{"compound": "Ga₀.₉₆₉B₀.₀₃₁P", "space_group": "F-43m", "system": "random alloy", "method": "r2SCAN", "average first-neighbour Ga–P interatomic distance [Å]": 2.36, "average first-neighbour B–P interatomic distance [Å]": 2.06}